1. LaCo2B2 (space group I4/mmm): r2SCAN meta-GGA modulus of rigidity 87 GPa, Young's modulus 218 GPa
2. Mn3Al2Si3O12 (space group Ia-3d): r2SCAN+U modulus of rigidity 95 GPa, Young's modulus 242 GPa [experiment: shear modulus = 93.35 GPa (garnet, single crystal, 298 K, Hill average of single-crystal constants, resonance)]
3. KSnAs (space group P63mc): r2SCAN+rVV10 modulus of rigidity 20 GPa, Young's modulus 49 GPa
4. CoAl(BO3)2 (space group R-3): DFT (PBE) modulus of rigidity 135.5 GPa, Young's modulus 333 GPa
5. TiVB4 (space group P6/mmm): r2SCAN meta-GGA modulus of rigidity 262.6 GPa, Young's modulus 599 GPa
6. La3Sb (space group Pm-3m): r2SCAN meta-GGA modulus of rigidity 25 GPa, Young's modulus 64 GPa
7. La2Pt2Zn (space group Immm): r2SCAN meta-GGA modulus of rigidity 28 GPa, Young's modulus 77 GPa
8. boron oxide (space group Cmcm): r2SCAN+rVV10 modulus of rigidity 47 GPa, Young's modulus 113 GPa [experiment: B2O3 (amorphous): shear modulus = 6.4 GPa (solid-like (unrelaxed) modulus of the glass); B2O3 (amorphous, glass): Young's modulus = 17.4 GPa (ultrasonic)]
9. MoAl5 (space group P6322): r2SCAN meta-GGA modulus of rigidity 106 GPa, Young's modulus 252 GPa
10. sodium hydroxide (space group I4/m): DFT (PBE) modulus of rigidity 5.5 GPa, Young's modulus 15 GPa
11. MnSiB (space group Cmcm), spin-restricted: DFT (PBE) modulus of rigidity 81 GPa, Young's modulus 217 GPa
12. lithium pyrosilicate (space group P-421m): r2SCAN+rVV10 modulus of rigidity 50 GPa, Young's modulus 121 GPa
13. LiYbSn (space group P-6m2), spin-restricted: r2SCAN meta-GGA modulus of rigidity 30.6 GPa, Young's modulus 73.5 GPa
14. Tl2AgCuTe2 (space group P21/m): r2SCAN+rVV10 modulus of rigidity 16 GPa, Young's modulus 43 GPa
15. MgSi4B2 (space group Cmcm): DFT (PBE) modulus of rigidity 77 GPa, Young's modulus 186 GPa
16. TaB (space group Cmcm): DFT (PBE) modulus of rigidity 214 GPa, Young's modulus 514 GPa
17. hP12-tungsten diboride (space group P63/mmc): r2SCAN meta-GGA modulus of rigidity 239 GPa, Young's modulus 581 GPa
18. NaSbTeO6 (space group P312): r2SCAN meta-GGA modulus of rigidity 35.8 GPa, Young's modulus 91.2 GPa
19. alpha-tungsten monoboride: r2SCAN meta-GGA modulus of rigidity 221 GPa, Young's modulus 550 GPa [experiment: WB (β, orthorhombic Bf CrB-type, Cmcm): Young's modulus = 608 GPa]
20. MgMn(BO3)2 (space group R-3): r2SCAN+U modulus of rigidity 102 GPa, Young's modulus 253 GPa
21. Li3Nd2LuSe2S4 (space group P-3m1): r2SCAN meta-GGA modulus of rigidity 26 GPa, Young's modulus 66 GPa
22. RbCoO2 (space group Cmcm): r2SCAN+rVV10 modulus of rigidity 17.1 GPa, Young's modulus 44.9 GPa
23. USiO5 (space group P4/n): r2SCAN meta-GGA modulus of rigidity 51 GPa, Young's modulus 116 GPa
24. KAgPo (space group Pnma): r2SCAN+rVV10 modulus of rigidity 16.3 GPa, Young's modulus 41.8 GPa
25. TlY2CoO5 (space group Immm): r2SCAN meta-GGA modulus of rigidity 85 GPa, Young's modulus 214 GPa
26. YNiAl4 (space group Cmcm): r2SCAN meta-GGA modulus of rigidity 67 GPa, Young's modulus 164 GPa
27. ZrV2H2 (space group I-4): DFT (PBE) modulus of rigidity 66 GPa, Young's modulus 174 GPa
28. ScIr2Si2 (space group P21/c): r2SCAN meta-GGA modulus of rigidity 93 GPa, Young's modulus 241 GPa
29. thallium tantalum selenide (space group I-43m): r2SCAN+rVV10 modulus of rigidity 8 GPa, Young's modulus 21 GPa
30. Co4Be3Si (space group Im-3m): r2SCAN meta-GGA modulus of rigidity 160 GPa, Young's modulus 391 GPa
31. MgTaIrPt (space group Cm): r2SCAN meta-GGA modulus of rigidity 66 GPa, Young's modulus 173 GPa
32. BaSrWO5 (space group P21/m): r2SCAN meta-GGA modulus of rigidity 22.9 GPa, Young's modulus 59 GPa